Calculated properties

| compound | case | theory | remark | result |
|---|---|---|---|---|
| amorphous In-Ga oxide (In:Ga = 3:1) | Ga atom (neighbours O at 1.89, 1.89, 1.92 and 2.00 Å; H at 1.81 Å; nearest metal In at 3.11 Å; 1.81 Å from the defect) at an O vacancy holding one H (charge +1; as H on metal; the missing O was bonded to 3 In and 1 Ga; nearest metals Ga at 2.0 Å, In at 2.1 Å, In at 2.2 Å, In at 2.4 Å and In at 3.6 Å) | LAK on r²SCAN geometries | such values missed their lab check; a learned potential made the glass | nuclear quadrupole coupling constant C_Q of ⁷¹Ga 16.9 MHz; electric field gradient asymmetry parameter 0.53 |
| amorphous mixed oxide of indium, gallium and zinc in the atomic proportions 3:2:1 | O atom (bonded to 2 Ga and 1 Zn; 2.89 Å from the defect) at an O vacancy (charge 0; the missing O was bonded to 1 In and 2 Ga; nearest metals Ga at 1.5 Å, In at 1.9 Å, Ga at 2.2 Å, Ga at 3.4 Å and Ga at 3.5 Å) | r2SCAN meta-GGA | such values missed their lab check; a learned potential made the glass | nuclear quadrupole coupling constant C_Q of ¹⁷O 5.32 MHz; electric field gradient asymmetry parameter 0.23 |